Calculated properties

formula & space group & theory & remark & magnetic moment [μB per atom] \\
\hline
MoRhP & Pnma & r2SCAN+rVV10 & - & 0.0 \\
MgIrB & Pnma & r2SCAN+rVV10 & - & 0.0 \\
trigonal Mg2MnF6 & P-31m & r2SCAN+rVV10 & - & 0.0 \\
triclinic Sr4TiN4 & P-1 & hybrid DFT (HSE06) & - & 0.0 \\
LiNbO3-type zinc metatitanate & - & r2SCANh & - & 0.0 \\
tetragonal Mg2Rh5GeB2 & P4/mbm & DFT (r2SCAN) & - & 0.0 \\
trigonal ZrGa2Al2C4 & P-3m1 & DFT (r2SCAN) & - & 0.0 \\
orthorhombic InTa2Se2S2 & Imm2 & DFT (r2SCAN) & - & 0.0 \\
rhombohedral Sc7PI12 & R-3 & r2SCAN+rVV10 & - & 0.0 \\
triclinic Cs24Cr7O25(SeO3) & P1 & hybrid DFT (HSE06) & the magnetic order is undecided & 0.0 \\
trirutile nickel tantalate & - & hybrid DFT (HSE06) & - & 0.0 \\
orthorhombic NpRu6Ga5 & Cmmm & DFT (r2SCAN) & - & 0.1 \\
ScInO & R-3m & DFT (r2SCAN) & - & 0.0 \\
monoclinic Sm3SbO3 & C2/m & DFT (r2SCAN) & 4f moments left out & 0.0 \\
tetragonal LuCu2O4 & I41/a & hybrid DFT (HSE06) & - & 0.0 \\
triclinic zinc molybdate & - & DFT (r2SCAN) & - & 0.0 \\
HfTaN2 & P4/mmm & r2SCAN+rVV10 & - & 0.0 \\
trigonal Cu2GaAlO4 & P-3m1 & r2SCAN+rVV10 & - & 0.0 \\
triclinic Na32Mn7TiO32 & P1 & r2SCAN+U & the magnetic order is undecided & 0.3 \\
LaPtAl4 & Cmcm & DFT (r2SCAN) & - & 0.0 \\
tetragonal NaMnGe & P4/nmm & DFT (r2SCAN) & - & 1.3 \\
orthorhombic SrPtIn2 & Cmcm & DFT (r2SCAN) & - & 0.0 \\
rock-salt lead polonide & - & optB86b-vdW & - & 0.0 \\
tetragonal GaSiO3 & P43212 & r2SCAN+rVV10 & - & 0.0 \\